DFT results

According to HSE06 ΔSCF on r2SCAN+rVV10 geometries, a Cl atom (in Cl3Ti; bonded to Ti; one of 2 alike) of the adsorbed product of the step O-H* + TiCl4 → O-TiCl3* + HCl on SnO₂(110) (rutile), hydroxylated, with 4.7 terminal OH/nm² and 4.7 bridging OH/nm² (coverage 0.78 per nm²) (remark: its lab check passed, but had no case like this; the product may have lower forms) has a binding energy Eb of the chlorine 2p3/2 level with respect to the vacuum level of the surface without adsorbates (calibrated to one measured line) of 203.28 eV.

According to r2SCAN ΔSCF on r2SCAN+rVV10 geometries, a Cl atom (in Cl4Mo; bonded to Mo; Cl-Mo 2.31 Å) of the adsorbed product of the step MoCl5 → MoCl4* + Cl* on bare Au(111) surface (coverage 0.86 per nm²) (remark: its lab check passed, but had no case like this; the real surface's full reconstruction is left out; the product may have lower forms) has a Cl 2p3/2 binding energy (referenced to the Fermi level, calibrated to one measured line) of 197.76 eV.

According to HSE06 ΔSCF on r2SCAN+rVV10 geometries, a Cl atom (bonded to Mo, and to In of the surface) of intact adsorbed MoO2Cl2 on bare (110) face of In₀.₅Ga₀.₅As (coverage 0.69 per nm²) (remark: its lab check passed, but had no case like this; the alloy is an ordered stand-in) has a binding energy Eb of the chlorine 2p3/2 level with respect to the vacuum level of the surface without adsorbates (calibrated to one measured line) of 203.70 eV.

According to PBEsol ΔSCF on r2SCAN+rVV10 geometries, a Cl atom (bonded to Mo, and to Y of the surface; Cl-Mo 2.42 Å, Cl-surface Y 3.08 Å) of intact adsorbed MoO2Cl2 on C-type (bixbyite) Y₂O₃(111) without adsorbates (coverage 0.52 per nm²) (remark: its lab check passed, but had no case like this; partly dissociated, with a bond stretched by over 18%; at best metastable, as a reacted form is lower) has a binding energy Eb of the chlorine 2p3/2 level with respect to the vacuum level of the surface without adsorbates (calibrated to one measured line) of 204.19 eV.

According to r2SCAN ΔSCF on r2SCAN+rVV10 geometries, a Cl atom (in Cl2OS; bonded to S; Cl-S 2.43 Å) of reacted SOCl2 (turned into CH3Cl2OS (with CH3 from the slab, on Si)) on α-cristobalite SiO2(101) with 2.4 OSiMe3 and 2.4 OH per nm² (coverage 0.61 per nm²) (remark: its lab check passed, but had no case like this; one of several forms of this termination; other products may be lower) has a binding energy Eb of the chlorine 2p3/2 level with respect to the vacuum level of the surface without adsorbates (calibrated to one measured line) of 201.98 eV.

According to r2SCAN ΔSCF on r2SCAN+rVV10 geometries, a Cl atom (in Cl3Ta; bonded to Ta; accepting an H bond from N; Cl-Ta 2.51 Å) of the adsorbed product of the step N-TaCl4* + H → N-TaCl3* + HCl (earlier: TaCl5 binds at N-H and loses Cl as HCl) on θ-TaN(0001), with a full layer of NH in the places of the next N (coverage 1.12 per nm²) (remark: its lab check passed, but had no case like this; an idealized termination; the program warned about the relaxation's electronic state; the slab is probably too thin, so it may be 0.4 eV off; the product may have lower forms) has a Cl 2p3/2 binding energy (referenced to the Fermi level, calibrated to one measured line) of 197.39 eV.

According to HSE06 ΔSCF on r2SCAN+rVV10 geometries, a Cl atom (in Cl3Hf; bonded to Hf; Cl-Hf 2.30 Å) of the adsorbed product of the step S-H* + HfCl4 → S-HfCl3* + HCl on SH/H-terminated Ge(100)-(2×1) (one of each per dimer, all SH on the same side of the dimer row) (coverage 0.78 per nm²) (remark: its lab check passed, but had no case like this; the product may have lower forms) has a binding energy Eb of the chlorine 2p3/2 level with respect to the vacuum level of the surface without adsorbates (calibrated to one measured line) of 204.36 eV.

At the PBEsol ΔSCF on r2SCAN+rVV10 geometries level, a Cl atom (bonded to Ti, and to 2 Co of the surface; one of 2 alike) of intact adsorbed TiCl4 on bare Co(0001) (coverage 1.19 per nm²) (remark: its lab check passed, but had no case like this) shows a Cl 2p3/2 binding energy (referenced to the Fermi level, calibrated to one measured line) of 198.96 eV.

At the r2SCAN ΔSCF on r2SCAN+rVV10 geometries level, a Cl atom (bonded to Al of the surface) of reacted WCl6 (split into Cl5OW (with O from the slab, on Al) and Cl (on Al)) on clean (0001)-oriented α-Al₂O₃ surface (coverage 0.73 per nm²) (remark: its lab check passed, but had no case like this; other products may be lower) shows a binding energy Eb of the chlorine 2p3/2 level with respect to the vacuum level of the surface without adsorbates (calibrated to one measured line) of 203.90 eV.

At the PBEsol ΔSCF on r2SCAN+rVV10 geometries level, a Cl atom (in Cl4W; bonded to W) of reacted WCl6 (split into Cl4W (on Ru) and 2 × Cl (on Ru)) on bare Ru(0001) surface (coverage 0.99 per nm²) (remark: its lab check passed, but had no case like this; other products may be lower) shows a Cl 2p3/2 binding energy (referenced to the Fermi level, calibrated to one measured line) of 198.19 eV.

According to r2SCAN ΔSCF on r2SCAN+rVV10 geometries, a Cl atom (bonded to Al; accepting 2 H bonds from N) of intact adsorbed AlMe2Cl on AlN(101̄0) slab with each top Al terminated by a single NH₂ and each top N by a single H (coverage 1.08 per nm²) (remark: its lab check passed, but had no case like this) has a binding energy Eb of the chlorine 2p3/2 level with respect to the vacuum level of the surface without adsorbates (calibrated to one measured line) of 202.98 eV.

At the PBEsol ΔSCF on r2SCAN+rVV10 geometries level, a Cl atom (bonded to 2 Zr of the surface) of reacted WCl6 (split into Cl5W (on O and Zr) and Cl (on Zr)) on bare monoclinic ZrO2(-111) (coverage 0.75 per nm²) (remark: its lab check passed, but had no case like this; other products may be lower) shows a binding energy Eb of the chlorine 2p3/2 level with respect to the vacuum level of the surface without adsorbates (calibrated to one measured line) of 203.13 eV.

At the HSE06 ΔSCF on r2SCAN+rVV10 geometries level, a Cl atom (in AlCl2; bonded to Al, and to Ga of the surface; accepting an H bond from O) of the adsorbed product of the step O-H* + AlCl3 → O-AlCl2* + HCl on hydroxylated β-Ga2O3(010), with 5.8 terminal OH and 5.8 bridging OH per nm² (coverage 0.73 per nm²) (remark: its lab check passed, but had no case like this; the product may have lower forms) shows a binding energy Eb of the chlorine 2p3/2 level with respect to the vacuum level of the surface without adsorbates (calibrated to one measured line) of 204.01 eV.

According to PBEsol ΔSCF on r2SCAN+rVV10 geometries, a Cl atom (no bond to the surface; accepting 3 H bonds from O) of reacted SiCl4 (split into Cl3Si (on O) and Cl (with no bond to the surface)) on amorphous Ta₂O₅ bearing 4.7 OH groups per square nanometer (coverage 0.79 per nm²) (remark: its lab check passed, but had no case like this; one small patch, and a learned potential made the glass; the surface is metastable, as it has a lower form; other products may be lower) has a binding energy Eb of the chlorine 2p3/2 level with respect to the vacuum level of the surface without adsorbates (calibrated to one measured line) of 201.69 eV.

At the r2SCAN ΔSCF on r2SCAN+rVV10 geometries level, a Cl atom (bonded to B, and to Zn of the surface; one of 2 alike) of intact adsorbed BCl3 on hydroxylated wz-ZnO(0001) (5.6 μ-OH nm⁻²) (coverage 0.92 per nm²) (remark: its lab check passed, but had no case like this; the slab has an unscreened polarization field; the slab's own field lowers the top's lines by roughly 0.2 eV against the substrate's; at best metastable, as a reacted form is lower; a bond of the surface opens) shows a binding energy Eb of the chlorine 2p3/2 level with respect to the vacuum level of the surface without adsorbates (calibrated to one measured line) of 201.70 eV.

At the RPBE ΔSCF on r2SCAN+rVV10 geometries level, a Cl atom (bonded to 3 Ta of the surface; one of 2 alike) of reacted Cl2 (split into 2 × Cl (on Ta)) on bare Ta(110) surface (coverage 0.81 per nm²) (remark: other products may be lower) shows a Cl 2p3/2 binding energy (referenced to the Fermi level, calibrated to one measured line) of 199.74 eV.

According to PBEsol ΔSCF on r2SCAN+rVV10 geometries, a Cl atom (in Cl3Si; bonded to Si, and to Ti of the surface; Cl-Si 2.18 Å, Cl-surface Ti 2.66 Å) of the adsorbed product of the step Si2Cl6 → SiCl3* + SiCl3* (SiCl3 = trichlorosilyl) on bare (110) surface of rutile TiO₂ (coverage 0.87 per nm²) (remark: its lab check passed, but had no case like this; the product may have lower forms) has a binding energy Eb of the chlorine 2p3/2 level with respect to the vacuum level of the surface without adsorbates (calibrated to one measured line) of 204.64 eV.

According to r2SCAN ΔSCF on r2SCAN+rVV10 geometries, a Cl atom (bonded to 3 Rh of the surface; one of 2 alike) of the adsorbed product of the step SiH2Cl* → SiH2* + Cl* (earlier: SiH2Cl2 dissociates at its bond to Cl) on bare Rh(111) surface (coverage 1.01 per nm²) (remark: its lab check passed, but had no case like this; the product may have lower forms) has a Cl 2p3/2 binding energy (referenced to the Fermi level, calibrated to one measured line) of 198.52 eV.

According to HSE06 ΔSCF on r2SCAN+rVV10 geometries, a Cl atom (in Cl3Si; bonded to Si; Cl-Si 2.10 Å) of reacted SiCl4 (split into Cl3Si (on O) and Cl (on In)) on C-type (bixbyite) In₂O₃(111) without adsorbates (coverage 0.56 per nm²) (remark: its lab check passed, but had no case like this; other products may be lower) has a binding energy Eb of the chlorine 2p3/2 level with respect to the vacuum level of the surface without adsorbates (calibrated to one measured line) of 205.83 eV.

At the PBEsol ΔSCF on r2SCAN+rVV10 geometries level, a Cl atom (in Cl5Si2; bonded to Si, and to Cu of the surface; Cl-Si 2.09 Å, Cl-surface Cu 2.60 Å) of reacted Si2Cl6 (split into Cl5Si2 (on Cu) and Cl (on Cu)) on bare Cu(100) (coverage 0.99 per nm²) (remark: its lab check passed, but had no case like this; other products may be lower) shows a Cl 2p3/2 binding energy (referenced to the Fermi level, calibrated to one measured line) of 199.81 eV.

According to PBEsol ΔSCF on r2SCAN+rVV10 geometries, a Cl atom (bonded to Si) of intact adsorbed SiMe2Cl2 on bare Ir(111) surface (coverage 0.98 per nm²) (remark: its lab check passed, but had no case like this; at best metastable, as a reacted form is lower; the hole is probably overscreened in this small cell; a charge-transfer final state, so the main line may lie higher) has a Cl 2p3/2 binding energy (referenced to the Fermi level, calibrated to one measured line) of 199.73 eV.